DFT results

[the Bethe-Salpeter equation for an X-ray absorption spectrum (on r2SCAN's bands)] thortveitite-type In2Si2O7, element: O, site: O2 (remark: at one of O's 3 sites): σ_abs at the first O K-edge XAS peak (BSE) = 1.21 Mb
[the Bethe-Salpeter equation for an X-ray absorption spectrum (on r2SCAN's bands)] delafossite AgInO2 (space group R-3m): σ_abs at the first O K-edge XAS peak (BSE) = 1.20 Mb
[the Bethe-Salpeter equation for an X-ray absorption spectrum (on r2SCAN's bands)] Ba5Bi2O2 (space group P4/mmm): σ_abs at the first O K-edge XAS peak (BSE) = 1.91 Mb
[the Bethe-Salpeter equation for an X-ray absorption spectrum (on r2SCAN's bands)] švenekite (CaH4As2O8), element: O, site: O2: σ_abs at the first O K-edge XAS peak (BSE) = 2.36 Mb